Computed values

Within r2SCAN + T-matrix, C on O's site in monoclinic HfO2 (space group P21/c) (threefold O site, charge +4, C relaxed off the site, like an interstitial beside a vacancy) (remark: not checked against measurements; the defect's scattering is probably a little low; a charged defect's resonance can depend on the cell's size; the host's anharmonic force constants fit less well than usual) is found to have a lowest resonance frequency in phonon scattering from the phase shifts, including broad resonances of 3.0 THz.